r2SCAN predicts that Rb2PtNp3O12 in R-3m has a density of states effective mass for electrons of 2.0 m₀, a 300 K effective density of conduction-band states N_C of 6.9e+19 cm^-3, a splitting between the lowest CB and the next like-spin CB of 0.09 eV, an exchange splitting between the conduction band minima of the two spin channels of 0.07 eV, an effective mass of a hole (m*_h) of 2.4 m₀ and a density-of-states mass m_d* for holes of 1.8 m₀. r2SCAN predicts that AgPaSiO5 in C2/c has a density of states effective mass for electrons of 23 m₀, a 300 K effective density of conduction-band states N_C of 2.7e+21 cm^-3, a gap to the next-higher conduction band of 0.00 eV, an effective mass of a hole (m*_h) of 6.0 m₀, a density-of-states mass m_d* for holes of 10 m₀ and an effective density of states in the valence band at room temperature of 8.5e+20 cm^-3. r2SCAN+U predicts that trigonal LaCr(PO4)2 in P-3 has a density of states effective mass for electrons of 13 m₀, a 300 K effective density of conduction-band states N_C of 1.1e+21 cm^-3, a splitting between the lowest CB and the next like-spin CB of 0.00 eV, an exchange splitting between the conduction band minima of the two spin channels of 0.31 eV, an effective mass of a hole (m*_h) of 4.6 m₀ and a density-of-states mass m_d* for holes of 6.3 m₀. r2SCAN+U+rVV10 predicts that rhombohedral RbLaCo2Cl8 in R-3 has a density of states effective mass for electrons of 25 m₀, a 300 K effective density of conduction-band states N_C of 3.2e+21 cm^-3, a splitting between the lowest CB and the next like-spin CB of 0.19 eV, an effective mass of a hole (m*_h) of 7.9 m₀, a density-of-states mass m_d* for holes of 11 m₀ and an effective density of states in the valence band at room temperature of 9.3e+20 cm^-3.